According to BEEF-vdW, WCo2Pt [P4/mmm] has an electronic DOS in a window of about ±0.4 eV centered on the Fermi energy of 1.104 states/eV per atom. According to HSE, tetragonal ScCo4Sb2 [P4_2/mnm, no. 136] has a total magnetic moment per atom of 0.98 μB/atom. At the HSE level, the (110) surface plane of monoclinic CuSbS2 [C2/c, no. 15] (film 9.8 angstroms in thickness) shows a calculated lowest direct band-gap energy E_dir of 0.967 eV. Experimentally, bulk CuSbS2 (phase not stated) has a smallest direct gap of 1.69 eV (4 K, optical absorption). According to revPBE0, ScInGa2N4 [C2/m] has a calculated largest energy gap near the Fermi level of 3.394 eV and a calculated HOMO-LUMO gap of 3.394 eV. According to HSE, the (10-10) surface plane of hexagonal GaAl2As3 [P6_3mc, no. 186] (film 10.4 angstroms in thickness) has an average nearest-neighbor distance of 2.419 Å, a film thickness measured between the outermost atomic centers of 8.621 Å and a shortest nearest-neighbor distance of 2.351 Å. According to PET-OMat-S (machine-learned potential), a V_Si⁰ center (site 2 of 3) in orthorhombic BaSi6 [Cmcm, no. 63] (28-atom cell, Si-rich growth conditions) has a formation energy of 0.98 eV. At the GGA-PBEsol level, tetragonal Ti5Co3Al2 [P4/mmm, no. 123] (remark: doubtful) shows an electronic DOS in a window of about ±0.2 eV centered on the Fermi energy of 0.949 states/eV per atom. At the DFT-LDA level, rhombohedral ZrTi6Sn4 [R-3m, no. 166] (remark: doubtful: it includes the strain energy of another functional's geometry) shows a formation energy of -0.45 eV/atom. According to HSEsol, a neutral O vacancy (next to 1 Fe and 1 Ti) in Sr3TiFe2O9 [P-3m1] (45-atom cell) has a total spin moment ms of the cell of 26 μ_B and a maximum local spin moment of 3.939 μ_B. According to GAM, hexagonal NbMo3S2Se6 [P-6m2, no. 187] has an electronic DOS in a window of about ±0.4 eV centered on the Fermi energy of 0.210 states/eV per atom. At the r²SCAN level, a V_Hf⁰ center in monoclinic Hf2WTiO8 [C2, no. 5] (calculated in a cell of 36 atoms) (remark: doubtful) shows a maximum local spin moment of 0.470 μ_B. At the r²SCAN level, trigonal W2Mo4C5Si [P3m1, no. 156] shows a formation energy of -0.15 eV/atom.